{"formula": "SnMoS4", "sg": "R3m", "xc": "rVV10", "formation energy [eV per atom]": -0.48}
{"formula": "La4CS2", "sg": "Cmmm", "xc": "PBEsol", "formation energy [eV per atom]": -1.30}
{"formula": "orthorhombic MoNb₂Al₉", "sg": "Fmmm, no. 69", "xc": "PET-MAD-S 1.6 (machine-learned potential)", "formation energy [eV per atom]": -0.44}
{"formula": "monoclinic GaBiS₂", "sg": "P2/c, no. 13", "xc": "HSE06", "formation energy [eV per atom]": -0.48}
{"formula": "orthorhombic Na₂CdI₄", "sg": "Cmmm, no. 65", "xc": "PBEsol", "formation energy [eV per atom]": -1.13}
{"formula": "orthorhombic LaAgPt₂Zn₂", "sg": "Cccm, no. 66", "xc": "HSE06", "formation energy [eV per atom]": -0.71}
{"formula": "cubic VIrSi", "sg": "F4̄3m, no. 216", "xc": "LDA", "formation energy [eV per atom]": -0.61}
{"formula": "MgAl₂O₄ spinel", "sg": "Fd3̄m, no. 227", "experiment": "formation enthalpy = -553 kcal/mol, or -3.43 eV/atom (spinel, 298 K)", "xc": "LDA", "remark": "doubtful: it includes the strain energy of another functional's geometry", "formation energy [eV per atom]": -3.43}
{"formula": "orthorhombic ZrNb₃Ti₄Ge₄", "sg": "Amm2, no. 38", "xc": "OFR2", "remark": "doubtful: it includes the strain energy of another functional's geometry", "formation energy [eV per atom]": -0.59}
{"formula": "monoclinic CsRb₃AuICl₂", "sg": "Pm, no. 6", "xc": "r2SCAN+D3(BJ)-ATM", "formation energy [eV per atom]": -1.66}
{"formula": "hexagonal Re₂MoS₄Se₂", "sg": "P6̄m2, no. 187", "xc": "r2SCAN+D3(BJ)", "remark": "doubtful", "formation energy [eV per atom]": -0.52}
{"formula": "orthorhombic W₂AgRh", "sg": "Pmm2, no. 25", "xc": "r2SCAN+SOC", "formation energy [eV per atom]": 0.36}
{"formula": "CuGa2AsS2", "sg": "I-4m2", "xc": "SCAN+rVV10", "remark": "doubtful: it includes the strain energy of another functional's geometry", "formation energy [eV per atom]": -0.56}
{"formula": "Cs2MgI2Br2", "sg": "I4/mmm", "xc": "r2SCAN", "formation energy [eV per atom]": -1.88}
{"formula": "AlB2-type ZrB₂", "sg": "P6/mmm, no. 191", "experiment": "formation enthalpy = -326.6 kJ/mol (AlB2 type (C32))", "xc": "TM", "formation energy [eV per atom]": -1.11}
{"formula": "ZrV2C2", "sg": "R-3m", "xc": "r2SCAN", "formation energy [eV per atom]": -0.65}